Computed values

| Crystal | Space group | Theory | E_form [eV per atom] |
|---|---|---|---|
| Be8SnSi8Sb15 | C2 | GGA-PBEsol | 0.11 |
| HfTeSe4 | P2/m | HSE06+D3 | -0.74 |
| Ta2VSe6 | C2/m | r2SCAN+rVV10 | -0.93 |
| CuC6N5H4 | P-1 | r2SCAN+rVV10 | 0.12 |